| Crystal | Case | Method | Remark | Segregation energy at the most stable site, relative to a substitutional site in bulk Mo (negative = favorable segregation) [eV] |
|---|---|---|---|---|
| Ge at the [1-10] Σ11 (113) symmetric tilt grain boundary in bcc Mo | areal solute density 1/0.99 nm⁻² | RPBE | the same calculation in r2SCAN missed its lab check | -1.02 |